First-principles data

MnPtPaO6 (C2/c) | r2SCAN | mean Bader basin volume (Mn): 8.3 Å³ | mean Bader basin volume (Pt): 12.4 Å³ | mean Bader basin volume (Pa): 15.4 Å³ | mean Bader basin volume (O): 11.9 Å³
Ru2ZrSi (Cmcm) | r2SCAN | mean Bader basin volume (Ru): 18.1 Å³ | mean Bader basin volume (Zr): 12.6 Å³ | mean Bader basin volume (Si): 11.7 Å³
PtZnGe (P4/nmm) | r2SCAN | mean Bader basin volume (Pt): 20.2 Å³ | mean Bader basin volume (Zn): 12.2 Å³ | mean Bader basin volume (Ge): 14.5 Å³
ScAl7N8 (Cm) | r2SCAN | mean Bader basin volume (Sc): 9.1 Å³ | mean Bader basin volume (Al): 3.9 Å³ | mean Bader basin volume (N): 17.2 Å³
Cu2NiSnSe4 (C2) | r2SCAN | mean Bader basin volume (Cu): 14.9 Å³ | mean Bader basin volume (Ni): 14.6 Å³ | mean Bader basin volume (Sn): 22.0 Å³ | mean Bader basin volume (Se): 27.9 Å³
Pd3AuO6 (Cmmm) | r2SCAN | mean Bader basin volume (Pd): 13.0 Å³ | mean Bader basin volume (Au): 15.6 Å³ | mean Bader basin volume (O): 10.3 Å³
HfPtGa (P-62m) | r2SCAN | mean Bader basin volume (Hf): 13.3 Å³ | mean Bader basin volume (Pt): 23.8 Å³ | mean Bader basin volume (Ga): 14.6 Å³
MnRuAs (P-62m) | r2SCAN | mean Bader basin volume (Mn): 11.1 Å³ | mean Bader basin volume (Ru): 16.6 Å³ | mean Bader basin volume (As): 16.6 Å³
Sr4NiGa3 (Pmm2) | r2SCAN | mean Bader basin volume (Sr): 23.7 Å³ | mean Bader basin volume (Ni): 33.0 Å³ | mean Bader basin volume (Ga): 37.2 Å³
Rb4CeO4 (P-1) | r2SCAN | mean Bader basin volume (Rb): 28.0 Å³ | mean Bader basin volume (Ce): 20.8 Å³ | mean Bader basin volume (O): 21.0 Å³
C11H8Fe2O7Te2 (P-1) | r2SCAN+rVV10 | mean Bader basin volume (Fe): 10.4 Å³ | mean Bader basin volume (H): 6.3 Å³ | mean Bader basin volume (C): 9.4 Å³ | mean Bader basin volume (O): 19.0 Å³ | mean Bader basin volume (Te): 33.9 Å³
Ca2Cu3AlSi4 (P-4m2) | r2SCAN | mean Bader basin volume (Ca): 12.9 Å³ | mean Bader basin volume (Cu): 15.7 Å³ | mean Bader basin volume (Al): 7.3 Å³ | mean Bader basin volume (Si): 21.1 Å³
Ba2CrCl6 (P21/c) | r2SCAN+U+rVV10 | mean Bader basin volume (Ba): 25.7 Å³ | mean Bader basin volume (Cr): 11.5 Å³ | mean Bader basin volume (Cl): 30.9 Å³
Ba3Mo2O9 (R-3c) | r2SCAN | mean Bader basin volume (Ba): 22.7 Å³ | mean Bader basin volume (Mo): 8.6 Å³ | mean Bader basin volume (O): 13.4 Å³
Zn7V3O12(SO4)(OH)3 (P63mc) | r2SCAN | mean Bader basin volume (Zn): 8.7 Å³ | mean Bader basin volume (V): 7.4 Å³ | mean Bader basin volume (H): 2.4 Å³ | mean Bader basin volume (S): 3.6 Å³ | mean Bader basin volume (O): 14.1 Å³
La2MnIr3As4 (P-4m2) | r2SCAN | mean Bader basin volume (La): 20.8 Å³ | mean Bader basin volume (Mn): 13.1 Å³ | mean Bader basin volume (Ir): 21.4 Å³ | mean Bader basin volume (As): 17.9 Å³
La6CrSn2S14 (P1) | r2SCAN | mean Bader basin volume (La): 20.9 Å³ | mean Bader basin volume (Cr): 11.8 Å³ | mean Bader basin volume (Sn): 16.7 Å³ | mean Bader basin volume (S): 27.9 Å³
SrTcMnP2 (I-4m2) | r2SCAN | mean Bader basin volume (Sr): 18.7 Å³ | mean Bader basin volume (Tc): 17.4 Å³ | mean Bader basin volume (Mn): 11.6 Å³ | mean Bader basin volume (P): 22.7 Å³
CuAu6In3 (R-3) | r2SCAN | mean Bader basin volume (Cu): 12.8 Å³ | mean Bader basin volume (Au): 20.8 Å³ | mean Bader basin volume (In): 17.2 Å³
NiIr2 (Cm) | r2SCAN | mean Bader basin volume (Ni): 10.1 Å³ | mean Bader basin volume (Ir): 14.9 Å³
NbBi (Pmma) | r2SCAN+rVV10 | mean Bader basin volume (Nb): 17.7 Å³ | mean Bader basin volume (Bi): 32.7 Å³
Ca2Ni3RuGe4 (P-4m2) | r2SCAN | mean Bader basin volume (Ca): 12.9 Å³ | mean Bader basin volume (Ni): 15.3 Å³ | mean Bader basin volume (Ru): 19.6 Å³ | mean Bader basin volume (Ge): 18.2 Å³
ZrMn4P2 (P42/mnm) | r2SCAN | mean Bader basin volume (Zr): 13.7 Å³ | mean Bader basin volume (Mn): 11.1 Å³ | mean Bader basin volume (P): 17.0 Å³
KSr2BiF8 (I4/mmm) | r2SCAN | mean Bader basin volume (K): 17.6 Å³ | mean Bader basin volume (Sr): 16.6 Å³ | mean Bader basin volume (Bi): 16.7 Å³ | mean Bader basin volume (F): 15.5 Å³